According to PBEsol, the NbCoCuIn (110) surface (space group F4̄3m) (8.7 Å slab) has a vacuum work function of 4.48 eV. According to HSE06, W₃S₇O₂ (space group Cmmm) has a calculated band-gap energy of 0.00 eV. According to HSE06, Pd2Au16In9 (space group Cm) (far pair) has an electronic density of states near the Fermi level (within about 0.4 eV) of 0.281 states/eV per atom. At the optB88-vdW level, TaNb3Ni4Pt4 (space group Pmm2) (remark: doubtful: it includes the strain energy of another functional's geometry) shows a ΔH_mix relative to NbNiPt (Pmmn) and TaNiPt (Pmmn) of 0.356 meV per atom. At the r2SCAN level, the (110) surface of Ti2V2Mn (space group I4/mmm) (4.3 Å film) (remark: doubtful) shows a calculated band-gap energy of 0.00 eV. At the HSE06 level, As_{S} (next to 3 Cr and 1 In) in breathing pyrochlore CuInCr₄S₈ (on 1 of 16 sublattice sites) shows a calculated largest gap near EF of 0.538 eV, a calculated highest occupied to lowest unoccupied eigenvalue gap of 0.000 eV, a total spin magnetic moment of the cell of 23 Bohr magnetons and a highest spin moment of any atom of 3.091 Bohr magnetons. At the rSCAN level, V_{Ti} (q = 0) (next to 5 C and 1 N) in TiNbCN (space group P4mm) (pure-element reservoirs, 32-atom supercell) (remark: doubtful: it includes the strain energy of another functional's geometry) shows a defect formation energy of 4.70 eV. At the PBEsol level, Ba₂SrMg (space group P4mm) shows a θD from the mean sound velocity of 133.7 K. At the LDA level, the (001) surface of Pb2SO4F2 (space group C2/c) (12.3 Å film) shows a calculated band-gap energy of 3.71 eV. At the SevenNet-l3i5 (machine-learned potential) level, Hᵢ (q = 0) in Co₈Pt (space group I4/mmm) (supercell of 27 atoms, under platinum-rich conditions) shows a defect formation energy of 0.34 eV. At the PBEsol level, SrCaGe (space group P4/nmm) shows a stiffness matrix element C44 of 16.63 GPa, a Poisson's ratio from the Hill-averaged bulk and shear moduli of 0.253, a vL (polycrystal) of 4.047 km s⁻¹, a speed of sound (shear waves, polycrystal) of 2.326 km s⁻¹ and a θD from the mean sound velocity of 245.9 K. At the HISS level, the NaAg₂Cl₃ (001) surface (space group I4/mmm) (16.4 Å slab) shows a calculated band-gap energy of 3.57 eV. At the HSE06 level, the MnFeNi₂ (112̄0) surface (space group R3m) (4.9 Å slab) shows a calculated band-gap energy of 0.00 eV. According to r2SCAN+D3(BJ)-ATM, the (11-20) surface of NaLi4NBr2 (space group R-3m) (9.5 Å film) has an E_surf of 0.46 J m⁻². According to r2SCAN, the AgCuAu₂Sn₂ (010) surface (space group Cmme) (6.6 Å slab) has an E_surf of 0.67 J m⁻². At the LDA level, the BaNiGe (100) surface (space group P4/nmm) (10.3 Å slab) shows an electronic density of states near the Fermi level (within about 0.2 eV) of 0.799 states/eV per atom. According to r2SCAN, the Rb₂MnI₆ (111) surface (space group Fm3̄m) (19.2 Å slab) has a vacuum work function of 5.67 eV. At the r2SCAN+SOC level, the CrTaC₂ (110) surface (space group P4/mmm) (4.3 Å slab) (remark: doubtful) shows a highest spin moment of any atom of 2.351 Bohr magnetons. At the LDA level, the (001) surface of Pt4NiCu4 (space group I4/mmm) (7.3 Å film) shows an electronic density of states near the Fermi level (within about 0.2 eV) of 1.083 states/eV per atom. According to HSE06, the (100) surface of In6GaSn2 (space group C2/m) (18.6 Å film) has a vacuum work function of 4.10 eV. According to AM05, Se_{F} in RbH₂OF (space group Pnma) (on 1 of 8 sublattice sites) has a total spin magnetic moment of the cell of 1 Bohr magnetons and a highest spin moment of any atom of 0.510 Bohr magnetons. At the HSE06 level, V_{Al} (q = 0) (8-fold site) in RhAl₃ (space group P4₂/mnm) (32-atom supercell) shows an electronic density of states near the Fermi level (within about 0.4 eV) of 0.224 states/eV per atom. According to optB88-vdW, the Na₂TiNi₂S₄ (010) surface (space group C2/m) (7.0 Å slab) (remark: doubtful: it includes the strain energy of another functional's geometry) has an E_surf of 0.96 J m⁻². At the HSE06 level, the RbK₄CuSb₂ (112̄0) surface (space group R3̄m) (11.8 Å slab) shows an electron affinity χ of 1.94 eV.